Simulation summary

formula, system, theory, remark, result
amorphous In-Ga-Zn-O (In:Ga:Zn = 4:1:1), "O atom (bonded to 3 In; 3.06 Å from the defect) at an O vacancy holding one H (charge +1; as H on metal; the missing O was bonded to 3 In and 1 Ga; nearest metals In at 2.2 Å, In at 2.2 Å, In at 2.3 Å, Ga at 2.4 Å and In at 3.1 Å)", HSE06 on r2SCAN geometries, such values missed their lab check; a learned potential made the glass, C_Q(¹⁷O) 6.04 MHz
amorphous InGaZnO₄ generated with a cooling rate of 270 K/ps, "O atom (bonded to 1 In and 2 Ga; 2.92 Å from the defect) at an O vacancy holding one H (charge +1; as H on metal; the missing O was bonded to 2 In and 2 Ga; nearest metals Ga at 1.8 Å, In at 2.1 Å, Ga at 2.3 Å, In at 2.5 Å and In at 3.6 Å)", LAK on r2SCAN geometries, such values missed their lab check; a learned potential made the glass, C_Q(¹⁷O) 4.73 MHz
a-Ga₂O₃, "O atom (bonded to 3 Ga at 1.86 to 2.05 Å), no defects, quench #3", LAK on r2SCAN geometries, such values missed their lab check; a learned potential made the glass, C_Q(¹⁷O) 6.19 MHz
amorphous In-Ga-Zn-O (In:Ga:Zn = 4:2:3), "O atom (bonded to 2 In, 1 Ga and 1 Zn; to 2 In and 1 Zn without the defect; 3.06 Å from the defect) at an O vacancy holding two H (charge +2; as one H on metal and a hydroxyl; the missing O was bonded to 4 In; nearest metals In at 2.1 Å, In at 2.3 Å, In at 2.6 Å, In at 2.6 Å and In at 3.3 Å)", LAK on r2SCAN geometries, "such values missed their lab check; a learned potential made the glass; the sign means little, as η is near 1", C_Q(¹⁷O) -1.94 MHz
amorphous gallium zinc oxide with an atomic Ga:Zn ratio of 1:2, "O atom (neighbours Ga at 1.83 Å (which has 4 O), Zn at 1.90 Å (3 O), Zn at 2.01 Å (4 O); 2.82 Å from the defect) at an O vacancy (charge 0; the missing O was bonded to 1 Ga and 3 Zn; nearest metals Zn at 1.5 Å, Ga at 1.7 Å, Zn at 2.0 Å, Zn at 3.1 Å and Zn at 3.2 Å)", LAK on r2SCAN geometries, such values missed their lab check; a learned potential made the glass, C_Q(¹⁷O) 4.00 MHz; quadrupolar asymmetry 0.11
amorphous In-Ga-Zn-O (In:Ga:Zn = 5:1:6), "O atom (bonded to 2 In and 1 Zn; 3.40 Å from the defect) at an O vacancy holding one H (charge +1; as H on metal; the missing O was bonded to 1 In, 1 Ga and 2 Zn; nearest metals Ga at 1.8 Å, Zn at 2.0 Å, In at 2.1 Å, Zn at 2.7 Å and Zn at 3.0 Å)", HSE06 on r2SCAN geometries, such values missed their lab check; a learned potential made the glass, C_Q(¹⁷O) 5.27 MHz
amorphous In-Ga-Zn-O (In:Ga:Zn = 2:2:1), "O atom (bonded to 2 In and 1 Ga; 2.53 Å from the defect) at interstitial H (charge +1; as a hydroxyl; nearest metals Ga at 2.4 Å, In at 2.5 Å, Ga at 2.5 Å, Zn at 2.6 Å and Ga at 2.9 Å)", DFT (r2SCAN), such values missed their lab check; a learned potential made the glass, C_Q(¹⁷O) 5.81 MHz; quadrupolar asymmetry 0.23
amorphous In-Ga-Zn oxide (In:Ga:Zn = 1:4:1), "O atom (bonded to 3 Ga; 3.36 Å from the defect) at an O vacancy holding one H (charge -1; as H on metal; the missing O was bonded to 1 In and 2 Ga; nearest metals Ga at 1.5 Å, In at 1.6 Å, Ga at 2.3 Å, Ga at 3.3 Å and Zn at 3.6 Å)", LAK on r2SCAN geometries, "such values missed their lab check; a learned potential made the glass; metals trap two of the electrons, and in HSE06 such forms are almost never as stable as charge +1", C_Q(¹⁷O) 5.21 MHz
amorphous indium gallium oxide with an atomic In:Ga ratio of 3:1, "O atom (bonded to 2 Ga; to 1 In and 2 Ga without the defect; 2.39 Å from the defect) at an O vacancy holding one H (charge +1; as H on metal; the missing O was bonded to 1 In and 2 Ga; nearest metals Ga at 2.1 Å, In at 2.3 Å, Ga at 2.7 Å, Ga at 3.3 Å and In at 3.5 Å)", LAK on r2SCAN geometries, such values missed their lab check; a learned potential made the glass, C_Q(¹⁷O) -4.25 MHz
amorphous In-Ga-Zn-O (In:Ga:Zn = 3:1:2), "O atom (bonded to 3 In; 2.84 Å from the defect) at an O vacancy holding one H (charge +1; as H on metal; the missing O was bonded to 2 In, 1 Ga and 1 Zn; nearest metals Zn at 1.8 Å, In at 2.0 Å, In at 2.1 Å, Ga at 2.8 Å and Ga at 3.5 Å)", HSE06 on r2SCAN geometries, such values missed their lab check; a learned potential made the glass, C_Q(¹⁷O) 5.12 MHz
amorphous In-Ga-Zn-O (In:Ga:Zn = 3:1:1), "O atom (bonded to 2 In and 1 Ga; 2.84 Å from the defect) at an O vacancy holding two H (charge 0; as two H on metals; the missing O was bonded to 1 In and 3 Zn; nearest metals Zn at 1.9 Å, Zn at 2.1 Å, In at 2.1 Å, Zn at 2.8 Å and Zn at 3.3 Å)", HSE06 on r2SCAN geometries, such values missed their lab check; a learned potential made the glass, C_Q(¹⁷O) 3.23 MHz
amorphous In-Ga-Zn oxide (In:Ga:Zn = 10:1:1), "O atom (bonded to 3 In and 1 Zn at 1.97 to 2.43 Å), defect-free, quenched sample 3", HSE06 on r2SCAN geometries, such values missed their lab check; a learned potential made the glass, C_Q(¹⁷O) 3.25 MHz